Calculated properties

Compound	Case	Method	Remark	Result
adsorbate-free AlN(10$\bar{1}$0)	etch step CHF3(g) → CF2 (near the surface, with no covalent bond to it) + F (on 1 Al) + H (on 1 N) (CHF3 breaking its C-F bond), lateral cell size: 0.93 nm²	r2SCAN+rVV10	-	scissile F–C bond length in the transition structure 1.74 Å; lower limit of the transition-state imaginary vibrational frequency 870 cm^-1
hydroxylated α-cristobalite SiO$_{2}$(101) (single silanols, 4.9 OH/nm²)	band of the Si-O stretch of OH bonded to Si (mixed with the bend of OH bonded to Si; motion of the slab's own bonds; 3 modes per cell) at the reacting site before the step O-H* + SiMe2(NMe2)2 → O-SiMe(NMe2)2* + CH4, slab model with a cell area of 1.6 nm²	r2SCAN+rVV10	-	⟨d⟩ of the stretching bonds 1.630 Å; Cartesian harmonic force constant k coupling the two atoms along their bond 26.3 eV/Å²; participation of the named motion in the band 54 %
TiI4(a) → TiI3(a) + I(a) on the Si-terminated (111) face of TiSi2, Strukturbericht C54	-	harmonic transition-state theory on RPBE//rev-vdW-DF2	the saddle has no imaginary mode on a rigid slab; the saddle is mainly another motion than the bond's breaking; the reactant is unbound in this method, so this means little	log10(k$_{f}$/s⁻¹) at 200 °C 11.4; log10(k$_{f}$/s⁻¹) at 300 °C 11.6; log10(k$_{f}$/s⁻¹) at 400 °C 11.7
fivefold site on the (01$\bar{1}$2) surface of GaF$_{3}$	reaction Ga* + 3 F* + 3 SiCl4(g) → Ga vacancy + GaCl3(g) + 3 SiFCl3(g) at a top Ga atom (originally bonded to 5 F), in-plane supercell area: 2.01 nm2	r2SCAN+rVV10	this method missed its lab check on which materials etch	net reaction energy per atom removed 1.98 eV
free-standing (112) slab of tetragonal (P42/nmc) Hf$_{0.5}$Zr$_{0.5}$O$_{2}$ with 8 cation layers	indexed using lattice parameters 3.6, 3.6 and 5.2 Å, alternating planes of hafnium and zirconium, uptake of 1 HF per 37 Å² cell on each face	HSE06 on r2SCAN+rVV10 geometries	not checked against measurements; it may have no barrier to the lower form; only metastable	surface energy σ (mean of both faces, relative to the crystal and free HF at 0 K) 0.34 J/m2; E$_{rel}$ w.r.t. monoclinic P21/c bulk and HF(g) at 0 K 222.6 meV per cation
a 5-layer stack of BN in Ab Bc Ab Ba Ac stacking	sites lettered from the bottom, anions in capitals	rev-vdW-DF2 with spin-orbit coupling	not checked against measurements	conduction band edge at M with respect to the vacuum level above the slab -1.629 eV; layer-resolved CBM weight (layer 1, numbered bottom to top) 3 %; layer-resolved CBM weight (layer 2, numbered bottom to top) 29 %; layer-resolved CBM weight (layer 3, numbered bottom to top) 33 %; layer-resolved CBM weight (layer 4, numbered bottom to top) 26 %; layer-resolved CBM weight (layer 5, numbered bottom to top) 9 %
CNH adsorbed on Cu(111)	-	r2SCAN+rVV10//rev-vdW-DF2	the same calculation in rev-vdW-DF2 missed its lab check	ΔE$_{f}$ (vs. CH$_{4}$(g), NH$_{3}$(g), H$_{2}$(g)) 2.82 eV
V_O in the a-HfO$_{2}$/W(110) stack (two W(110) electrodes, O excess of 6.2 nm⁻²)	interface #1, 4.0 Å from the electrode's outermost atomic layer, in amorphous HfO$_{2}$, CN = 4 (Hf), 8.8×10¹³/cm²	HSE	one site in one model; only metastable here; includes a wider rearrangement of the stack; not checked against measurements	ΔE$_{f}$ at the gate-electrode Fermi level, O$_{2}$ molecules as reference 6.21 eV; energy to transfer this site's O into an inner interstitial site of the electrode (negative if energetically favourable) 6.79 eV; interface segregation energy of O from this site, nearer interface (negative if favourable) 2.47 eV
p(2×2) asymmetric-dimer model of clean Si(100)	recoil ejection of Si from the surface, kick 25° from the outward normal at a random open azimuth to the Si atom, which has 3 Si-Si bonds to the surface and is outermost, 1.18 nm² cell at 0 K	r²SCAN	-	mean length of its Si-Si bonds to the surface (before the kick) 2.37 Å
isolated system of one neutral selenium atom and one neutral tungsten atom	stationary Se atom bombarded by W at the stated lab energy, classical treatment, repulsive wall only, lowest state found	scalar-relativistic r2SCAN	not checked against measurements	elastic stopping cross section at 333 eV 670 eV Å²; elastic stopping cross section at 998 eV 1290 eV Å²; elastic stopping cross section at 3328 eV 2410 eV Å²; elastic stopping cross section at 9984 eV 4060 eV Å²
anatase TiO2 with 2 Ga for Ti and 2 Cl for O in 8 formula units	lowest arrangement found, stress-free, space group P21, the ideal anatase cell's axes a ≤ b, single domain at 0 K and fixed strain	LDA	the same calculation in r2SCAN+rVV10 missed its lab check; the anatase cell is probably only metastable	dielectric constant along b between fields of ±1 MV/cm 29.0; ΔP$_{b}$ at 1 MV/cm (stiffer polarity) 2.47 μC/cm²; volumetric capacitive energy density at 1 MV cm⁻¹ along b, for the field sign giving the smaller induced polarization 1.23 J/cm³; change in polarization on applying 1 MV/cm along the softer of the ±b directions 2.49 μC/cm²; b-axis energy storage density (ESD) at 1 MV/cm in the softer sense 1.24 J/cm³
gas-phase ion-pair formation e⁻ + Si(NMe2)2(OEt) → Si(NMe2)2⁺ + OEt⁻ + e⁻	-	PBE0-D3(BJ)//ωB97X-D3(BJ)	not checked against measurements	minimum energy thermochemically required for the reaction at 0 K 8.72 eV
SiH$_{2}$Cl$_{2}$ on Si-terminated NbSi$_{2}$(10$\bar{1}$2) with 5.2 I atoms per nm² preadsorbed	periodic surface cell of 1.53 square nanometres	r2SCAN+rVV10//rev-vdW-DF2	the same calculation in rev-vdW-DF2 missed its lab check on clean surfaces; the surface itself rearranges	chemisorption or physisorption energy (negative if bound) -0.53 eV
the reaction Al(N(CH3)3)* → Al* + N(CH3)3* on Al-terminated Al3Ti(110)	-	RPBE//rev-vdW-DF2	this method puts whole depositions too far uphill	Δ$_{r}$E for separately adsorbed species -0.02 eV
Mn impurity at the Σ7 (321)[$\bar{1}$11] symmetric tilt grain boundary of face-centered cubic Rh	one segregated atom for every 0.81 nm² of boundary	RPBE	only its sign in r2SCAN was checked against measurements	Δ(2γ_int) per solute atom in the Rice-Wang model, solute at its most stable site on either fracture surface (negative = embrittling) -0.26 eV
clean Mo(110) surface	surface Mo atom (bonded to H and 10 Mo, and to 2 C of the adsorbate; 0.1 Å above the adsorbate-free surface's top heavy atom) beside intact adsorbed butanal, adsorbed at a surface density of 0.89 × 10¹⁴ per cm²	r2SCAN ΔSCF on r2SCAN+rVV10 geometries	its lab check passed, but had no case like this	Mo 3d5/2 core-level binding energy (CLBE, Fermi-level reference, aligned to one measured peak) 227.83 eV; Mo 3d5/2 binding energy shift relative to the substrate peak -0.07 eV; Mo 3d5/2 initial-state shift vs. the substrate line 0.04 eV; core-hole screening contribution to the Mo 3d5/2 BE shift relative to the substrate signal -0.11 eV